{"compound": "Nb3VO8", "space_group": "C2/m", "method": "SevenNet-l3i5 (machine-learned potential)", "volume [Å³/atom]": 12.2}